First-principles data

Within PET-MAD, harmonic (on a structure that the potential relaxed and DFT didn't), CaPt4Si4 [No. 87] (element: Ca) is found to have a wavenumber of the lowest-lying q = 0 optical phonon computed with an ML potential (negative for an unstable mode) of -50 1/cm, a ML-potential frequency of the top Gamma-point phonon excluding the LO shift of 452 1/cm, a lowest cell-doubling zone-boundary phonon frequency (MLIP, imaginary modes shown as negative) of -55 1/cm, a MLIP minimum phonon frequency ω_min (negative if imaginary, otherwise 0) of -55 1/cm and an upper limit of the phonon spectrum predicted by an ML potential of 452 1/cm.

Within PBEsol, SrZrWN3 [No. 156] (wavelength: 633, thickness: 10) is found to have a minimum ħω_p over polarizations of 2.93 eV, a R at 633 nm of 49 %, a LSPR quality factor −ε′/ε″ (λ = 633 nm) of 0.00, a CIE 1976 lightness (L*) of 76, an a* (+ red, − green) of -9 and a b* of 20.

Na2PdTe2 [No. 36] (gap: own, wavelength: 589, thickness: 500) was studied in r²SCAN with independent particles and r²SCAN's gap, where absorption reaches 1 per μm (remark: by direct transitions alone, 0.53 eV above the indirect gap), where its absorption onset (α = 1 μm⁻¹) equals 1.22 eV.

Within G0W0 with spin-orbit coupling, CsRbBr5Cl [No. 31] is found to have a calculated bandgap energy of 4.54 eV.

Within r²SCAN+rVV10, CsKI2F4 [No. 12] is found to have a calculated bandgap energy of 3.25 eV.

Na2SO4 [No. 82] was studied in r²SCAN, where its total magnetic moment per atom equals 0.00 μB per atom.

Within phonons alone in PBEsol, at 300 K, TaMo [No. 65] is found to have a 300 K mean free path of conduction electrons of 12.8 nm.

Within HSE06, GaSn2Br5 [No. 60] is found to have a calculated bandgap energy of 2.93 eV.

Within r²SCAN, ThPdSn [No. 189] is found to have a ΔE_f of -0.72 eV atom⁻¹.

Within r²SCAN+rVV10, BaGa2Te4 [Cccm] is found to have a hole effective mass in the heaviest direction of 0.96 mₑ, a VB1–VB2 splitting at the VBM of 0.00 eV, a minimum energy separation to the next conduction band for states near the CBM of 1.34 eV and a minimum splitting between the top two valence bands near the VBM of 0.00 eV.

Li2SeCl6 [No. 162] was studied in r²SCAN, where its volume per atom equals 21.1 Å³/atom.

Within PBEsol, Li9Nb3Cd2(001) [No. 123] is found to have a specific surface energy of 0.50 J m-2.